DFT results

PBEsol run on H diffusion along the Σ5 (210)[001] symmetric tilt grain boundary in fcc Cu (remark: the same calculation in r2SCAN missed its lab check) finished: ΔE for moving the solute from its most stable bulk Cu site to the segregation site (negative = downhill) = -0.26 eV